First-principles data

1. a-InGaZnO4 (cooling rate 270 K/ps), Zn atom (bonded to 6 O; to 4 O without the defect; 2.86 Å from the defect) at interstitial H (charge -1; as H on metal; nearest metals Ga at 1.5 Å, Zn at 2.5 Å, In at 2.6 Å, Zn at 2.9 Å and In at 3.3 Å): r2SCAN (remark: not checked against measurements; a learned potential made the glass; usually not the lowest form at this charge; without the cell's charged background, about 0.2 eV higher per unit of positive charge; with the core hole its sign may differ) initial-state Zn 1s core-level binding energy shift relative to the Zn average in the defect-free film -0.55 eV, initial-state zinc 1s core-electron binding energy minus that of the same atom without the defect -0.31 eV